At the r²SCAN+rVV10 level, a free-standing rutile (P42/mnm) TiO$_{2}$(110) slab with 6 cation layers (2×1 cell, bare, doped with 1 Hf for Ti per 38 Å² cell, dopants in the middle layers) (remark: not checked against measurements; the k-mesh can miss a band edge) shows an ionisation energy on the higher-vacuum-level side of 7.72 eV, an ionisation energy on the lower-vacuum-level side of 7.50 eV, a higher-vacuum-level-side electron affinity of 5.47 eV, an electron affinity (EA) on the lower-vacuum-level side of 5.25 eV and a calculated E$_{gap}$ (counting any surface states) of 2.25 eV.
At the r²SCAN+rVV10 level, the reaction Si-H* + V(NMe2)4 → Si-V(NMe2)3* + HNMe2 (ligand exchange on a hydrogen-ended surface) on H-covered Si(100)-(2×1) at 1 ML (one H per dimer atom) (1.18 nm² cell) shows a zero-point vibrational energy (ZPVE) correction to the barrier height, measured from the adsorbed state of -0.04 eV, a zero-point vibrational contribution to the energy of the activated complex, relative to the separated reactants of -0.04 eV, a zero-point energy correction to the adsorption energy before reaction of 0.00 eV and a zero-point correction to ΔE$_{rxn}$, from the separated reactants to the separated products of 0.10 eV.
According to DD-RSH-CAM, substitutional Nb on the Ga site in Ga$_{3}$AlP$_{4}$ (space group P-43m, No. 215) (an ordered alloy) (remark: a charge may not be stable) has a most positive stable charge of 2 e and a lowest charge state that is stable of -1 e.
At the rev-vdW-DF2 level, the band of the C-C stretch of CH3 bonded to C (one mode per cell) at the reacting site after the step O-H* + ZnEt2 → O-ZnEt* + C2H6 on hydroxylated monoclinic HfO2(-111), with 2.3 terminal OH and 2.3 bridging OH per nm² (1.3 nm² cell) (remark: not checked against measurements; the product may have lower forms) shows an out-of-plane IR intensity per cell of 0.0 km/mol.
According to r2SCAN, Be hopping between interstitial positions in TiTaN$_{2}$ (space group I4$_{1}$/amd, No. 141) (an ordered alloy) has a Q$_{B}$(Be, TS) from Bader charge analysis of 1.62 e, a transition-state beryllium magnetic moment of 0 μB, a relaxation volume ΔV$_{rel}$ at the transition state of 11.9 Å^3, a minimum Be-N distance at the transition state of 1.56 Å and a minimum Be-Ti distance at the transition state of 2.00 Å.
According to r²SCAN with semicore states, an O atom (bonded to 3 Ga at 1.82 to 1.99 Å) in Ga$_{2}$O$_{3}$ (amorphous) (defect-free, quenched sample 5) (remark: such values missed their lab check; a learned potential made the glass) has a ¹⁷O quadrupolar coupling constant C_Q of 5.36 MHz.
At the HSE06 level, the Ga-F pair ($\mathrm{Ga_{Hf}}$–$\mathrm{F_{O}}$) in HZO (space group Pc, No. 7) (polar orthorhombic phase, Hf and Zr in alternate (001) planes, charge +1, spin 1/2, on the O site with 2 Hf and 1 Zr at a mean 2.11 Å, about C1 symmetry, nucleus: O with 1 Ga at 2.02 Å, 1 Zr at 2.37 Å and 1 Hf at 2.40 Å, with the most spin) (remark: a lower, rearranged state exists) shows a ¹⁷O A-tensor eigenvalue of smallest magnitude of 75.3 MHz, an intermediate-magnitude principal value of the ¹⁷O hyperfine tensor of 77.5 MHz, a ¹⁷O principal hyperfine coupling constant (largest in magnitude) of -313 MHz and a core-polarization contribution to the ¹⁷O isotropic hyperfine coupling constant of 112 MHz.
According to harmonic transition-state theory on optB88-vdW//rev-vdW-DF2, the elementary step *CH$_{2}$CNH → *CH$_{2}$CN + *H on the Ni/Si-terminated (010) facet of NiSi in the cell setting with b < a < c (remark: the same calculation in rev-vdW-DF2 missed its lab check on barriers) has a log10 of the rate constant of the forward reaction in s⁻¹ at 200 °C of 0.1, a log10 of the rate constant of the forward reaction in s⁻¹ at 300 °C of 2.3, a log10 of the rate constant of the forward reaction in s⁻¹ at 400 °C of 3.9, a log10 of the backward rate constant in site⁻¹ s⁻¹ at 300 °C and unit coverages of 4.4 and a log10 of the reactive sticking probability at 300 °C of 0.0.
At the LDA + Kubo-Greenwood on PBEsol geometries level, carbon atoms inserted at random interstitial positions in rhodium silicide (space group Pnma, No. 62) (6.0 per 100 lattice sites, atoms at rest, averaged over directions) (remark: not checked against measurements; the host has few or slow carriers, so it may be off severalfold; the interstitials may not be on their most stable site; a cell changed shape, which a film might not allow) shows a residual (zero-temperature) resistivity of 222 μΩ·cm and a residual resistivity per unit defect concentration of 37 μΩ cm per % of sites.
According to HSE06, Zn_Al near the a-Al$_{2}$O$_{3}$/a-InGaZnO$_{4}$ interface (1.3 Å into the amorphous Al2O3 from interface 2, at a site bonded to 4 O) (remark: one site in one model; the glass itself may hold the carrier; this method missed its lab check) has an E − E$_{V}$ of amorphous InGaZnO$_{4}$ for the vertical 0 → -1 transition of 2.29 eV, a relaxation energy after the vertical transition from charge 0 to -1 of 1.31 eV, an E − E$_{V}$ of amorphous InGaZnO$_{4}$ for the vertical -1 → 0 transition of 0.28 eV, a relaxation energy after the vertical transition from charge -1 to 0 of 0.70 eV and a 1D configuration coordinate offset ΔQ, charge states 0/-1 of 4.0 amu^½ Å.
According to LAK on r²SCAN geometries, a Ga atom (bonded to 5 O; to 4 O without the defect; 3.90 Å from the defect) at an O vacancy holding one H (charge +1; as H on metal; the missing O was bonded to 2 Ga and 1 Zn; nearest metals Ga at 1.8 Å, Zn at 2.0 Å, Ga at 2.8 Å, Zn at 3.3 Å and Ga at 3.5 Å) in In-Ga-Zn oxide (amorphous, 1:3:2 metal atomic ratio) (remark: such values missed their lab check; a learned potential made the glass; includes a lasting rearrangement of the glass) has a ⁷¹Ga quadrupole coupling constant (C_Q) of -13.3 MHz.
At the transition-state theory on r²SCAN+rVV10 with RPBE's prefactor level, a single Mo adatom on the Co(0001) surface alloy with 25 at.% Bi in the outermost layer (remark: not checked against measurements; the adatom is metastable, as it's lower once it enters or rearranges the surface; the added element's arrangement is assumed; the prefactor is assumed, and may be tenfold off) shows a rate per path of the adatom exchange mechanism with a surface-layer atom at 400 °C of 1e+09 s⁻¹.
According to r2SCAN, antipolar orthorhombic (Pbca) Hf0.5Zr0.5O2 with uncompensated vacancies on 1.56% of the O sites (clamped to the polar phase's (111) plane at 0% biaxial strain, in its own lowest orientation, one quasi-random Hf16Zr16O63 cell) (remark: not checked against measurements) has a short lattice constant of the pseudocubic cell of 5.036 Å, an intermediate pseudocubic lattice parameter of 5.073 Å and a longest pseudocubic lattice parameter of 5.254 Å.
At the optB88-vdW//rev-vdW-DF2 level, HCOOH* dissociation into HCO* and OH* on Mo(321) with 2.7 preadsorbed CH$_{2}$CHCH$_{2}$ per nm² (1.11 nm² cell) (remark: the same calculation in rev-vdW-DF2 missed its lab check on clean surfaces' barriers; any barrier to entering the layer is left out) shows a TS energy vs. gas-phase reactant of -1.45 eV.
At the r2SCAN level, P substitution for Al at the Al-terminated θ-CuAl$_{2}$(001) ∥ Ta-terminated WC-type TaN(0001) CSL interface (most stable site, one solute atom per 1.08 nm², matched at 3:15 surface cells, rotated by 15°, TaN strained by 0.1% and -3.7%) (remark: an idealized interface, with no sites tried inside the TaN) shows a shortest P-Cu distance from the solute of 2.26 Å, a shortest P-Ta distance from the solute of 2.53 Å, a shortest P-Al distance from the solute of 2.80 Å, a Bader charge of solute P of -1.44 e and a Voronoi volume V$_{V}$ of solute P of 15.7 Å^3.
According to RPBE//rev-vdW-DF2, the reaction Rh(cod)(Cp)* → Rh(Cp)* + cod* on Rh(111) precovered with 10.2 H per nm² (1.57 nm² cell, cod: 1,5-cyclooctadiene) (remark: DFT didn't follow the whole path; the reactant is unbound in this method, so this means little) has an E$_{TS}$ − E$_{IS}$, with the adsorbed reactant as initial state of 1.97 eV.
At the PBE0-D3(BJ)//ωB97X-D3(BJ) level, the reaction of PtCl2(CO)2 with H2O2 to form Pt(OOH)Cl(CO)2 and HCl in the gas phase (remark: the same calculation in ωB97M-V missed its lab check on activation energies) shows an enthalpic barrier at 298 K from infinitely separated reactants along the singlet reaction path of 66.2 kJ/mol.
According to PBE0-D3(BJ)/SMD//B3LYP-D4, the cleavage by aqueous HCl of the Ge–N bond in a GeF$_{3}$-NHGe(OH)$_{3}$ cluster modeling the oxidized surface of germanium nitride (3 further explicit waters, etchant at 1 mol/L, its parts already together, associative path) (remark: this method missed its lab check) has a Gibbs free energy of the reactant complex relative to the separated reactants at 25 °C of 13.0 kJ/mol, a G$_{rel}$ of the 1st intermediate (adduct, T = 25 °C, referenced to separated reactants) of -20.7 kJ/mol, a Gibbs free energy of the second transition state (H transfer) relative to the separated reactants at 25 °C of -14.6 kJ/mol, a ΔG(IM2) relative to isolated reactants (adduct, T = 25 °C) of -23.9 kJ/mol, a ΔG(TS3, Ge–O formation) vs. separated reactants at 25 °C of -12.3 kJ/mol and an Int3 adduct free energy vs. free reactants (25 °C) of -60.2 kJ/mol.
At the RPBE//rev-vdW-DF2 level, the dmpd (2,4-dimethylpentadienyl) H-loss step Ru(dmpd)2* → Ru(CH$_{3}$C(CH$_{2}$)CHC(CH$_{2}$)CH$_{2}$)(dmpd)* + H* on Ru(10-15) precovered with 5.9 CO per nm² (1.69 nm² cell, dmpd: 2,4-dimethylpentadienyl) (remark: any barrier to entering the layer is left out) shows a TS energy vs. gas-phase reactant of 1.83 eV.
At the RPBE level, Sn→Ru substitution (Sn in place of Ru) at the Σ3 (112)[1-10] symmetric tilt GB in CsCl-structure RuAl (one solute atom per 0.87 nm²) (remark: not checked against measurements) shows a solute segregation energy to the energetically preferred site from a substitutional site in bulk RuAl (negative if bound) of -0.52 eV.
At the PBE0-D3(BJ)//ωB97X-D3(BJ) level, the gas-phase dissociative electron attachment e⁻ + PtCl2(PMe3) → PtCl(PMe3) + Cl⁻ (remark: not checked against measurements; includes a large, rough spin-orbit shift) shows a thermochemical threshold at 0 K of -0.05 eV.
At the PBEsol level, P42/nmc-phase HfO$_{2}$ whose cation sites are 6.25% Sc and whose O sites are 1.56% vacant, the vacancies compensating the dopant (clamped to the polar phase's (111) plane at +2% biaxial strain, in its own lowest orientation, one quasi-random Hf30Sc2O63 cell) (remark: the same calculation in r2SCAN+rVV10 missed its lab check; the tetragonal cell is distorted, and is tetragonal only on average) shows a relative energy (polar Pca2_1 film = 0) of 21.8 meV per formula unit.
According to r²SCAN ΔSCF on r²SCAN+rVV10 geometries, a surface Al atom (bonded to F and 4 O, and to C of the adsorbate; 1.7 Å below the adsorbate-free surface's top heavy atom) beside intact adsorbed Pt(MeCp)Me3 on amorphous Al$_{2}$O$_{3}$ surface at a coverage of 7.2 F atoms per nm² (coverage 0.90 per nm²) (remark: its lab check passed, but had no case like this; one small patch, and a learned potential made the glass; the surface is metastable, as it has a lower form) has an Al 2p3/2 core-level shift with respect to the substrate line of 0.20 eV, an initial-state term of ΔE$_{B}$(Al 2p3/2) relative to the substrate line of 0.64 eV and a relaxation contribution to the Al 2p3/2 chemical shift with respect to the substrate peak of -0.44 eV.
At the RPBE on rescaled r²SCAN geometries level, cleavage fracture on a (111) plane decorated with Ru_Ir substitutional defects in iridium (space group Fm-3m, No. 225) (3.91 Ru per nm² or 1 per 4 primitive cells of the plane, neutral cell, cut between atomic planes 2.22 Å apart) (remark: not checked against measurements; may be of another magnetic state) shows a relaxed work of separation W$_{sep}$ (both surfaces combined) of 4.30 J/m2.
According to LAK on r²SCAN geometries, BP (F-43m) at 3.12% C occupancy of the B site (1.3×10²¹ C atoms per cm³) (periodic array of neutral dopants, at the undoped r2SCAN lattice, no spin-orbit coupling) (remark: the same calculation in HSE06 missed its lab check; the mass is rough, as the band is strongly mixed) has an electron optical mass of 0.440 m0 and a Drude plasma frequency of 2.05 eV.
At the DD-PBE0 on HSE06 geometries level, the Si-Si pair ($\mathrm{Si_{Zr}}$–$\mathrm{Si_{Zr}}$) in m-zirconia (charge +1, spin 1/2, about C1 symmetry, nucleus: Zr with 7 O at 2.05 to 2.26 Å, 2.21 Å from the atom with the most spin) (remark: the isotropic part lacks core polarization) shows a ⁹¹Zr anisotropic hyperfine coupling constant b (A∥ = a + 2b) of 0.66 MHz.
At the r²SCAN + transition-state theory with a kT/h prefactor level, an O vacancy near the interface of amorphous HfO2 on amorphous SiO2 (model 2) (2.6 Å into the amorphous HfO2 from interface 1, total charge 0, reaction: the O vacancy + H2 → 2 H on its cations) (remark: one path at one site in one model; not checked against measurements) shows a common logarithm of the forward rate coefficient in s⁻¹, with zero-point correction, at 125 °C of 5.8 and a common logarithm of the forward rate coefficient in s⁻¹, with zero-point correction, at 400 °C of 9.0.
According to HSE06 on r²SCAN geometries, a Zn atom (bonded to 4 O; 3.70 Å from the defect) at an O vacancy (charge 0; the missing O was bonded to 1 Ga and 3 Zn; nearest metals Ga at 1.4 Å, Zn at 1.7 Å, Zn at 1.7 Å, Zn at 2.3 Å and Zn at 3.3 Å) in In-Ga-Zn oxide (amorphous, 1:1:2 metal atomic ratio) (remark: such values missed their lab check; a learned potential made the glass; the sign means little, as η is near 1) has a nuclear quadrupole coupling constant C_Q of ⁶⁷Zn of 11.3 MHz.
At the HISS level, Ga_Hf near the a-HfO$_{2}$/a-In$_{3}$GaZn$_{2}$O$_{8}$ interface (1.9 Å into the amorphous HfO2 from interface 1, at a site bonded to 8 O, Fermi level at the VBM of amorphous In3GaZn2O8, against α-Ga and hcp Hf) (remark: one site in one model; includes a wider rearrangement of the stack; not converged with the cell's size; a hybrid's energy for a metal is a doubtful reference; not checked against measurements) shows a formation energy of the defect with charge q = +1 of 5.25 eV.
At the G0W0@ωB97X-D3(BJ)//ωB97X-D3(BJ) level, gaseous TeO3 (name: tellurium trioxide) shows a binding energy of occupied level 1, counted from the highest, with levels of like energy grouped of 12.6 eV.
According to ωB97X-D3(BJ), the gas-phase abstraction Rh(MeCp)(chd) + OH → Rh(cyclo[C(CH2)CHCHCHCH])(chd) + H2O (chd: 1,3-cyclohexadiene) has a bond length r(C–H) (reactant 1, reacting bond) of 1.10 Å, a BO_Mayer(C–H) of the reacting bond in reactant 1 of 0.96, a Rh partial charge in the first reactant (Hirshfeld scheme) of 0.33 e and a C Hirshfeld charge (reaction site, first reactant) of -0.11 e.
At the LAK on r²SCAN geometries level, an In atom (bonded to 5 O at 2.02 to 2.64 Å) in amorphous indium-zinc oxide (2:1 In:Zn) (defect-free, quenched sample 3) (remark: such values missed their lab check, which had only other elements; a learned potential made the glass) shows a ¹¹⁵In NQCC (C_Q) of 388 MHz.